{"compound": "non-crystalline La26Ni68Ti6", "method": "r2SCAN", "remark": "a learned potential made the glass", "mass per unit volume [g cm⁻³]": 7.738, "⟨CN⟩": 11.1, "mean bond length [Å]": 2.813, "ΔE_form [eV/atom]": -0.202}
{"compound": "Zn0.56Sn0.3In0.07Si0.07O1.405 glass", "method": "r2SCAN+rVV10", "remark": "a learned potential made the glass", "mass per unit volume [g cm⁻³]": 5.877, "Young's modulus E [GPa]": 107, "average cation coordination number": 4.88, "mean bond length [Å]": 2.018, "ΔE_form [eV/atom]": -1.77}
{"compound": "amorphous Si87Ca13 oxide", "method": "r2SCAN with HSE06's shift", "remark": "a learned potential made the glass", "theoretical E_Tauc [eV]": 7.07, "index of refraction (n) for 633 nm light": 1.503}
{"compound": "In0.56Zn0.36Ge0.08O1.36 glass", "method": "r2SCAN with HSE06's shift", "remark": "a learned potential made the glass", "index of refraction (n) for 633 nm light": 2.114}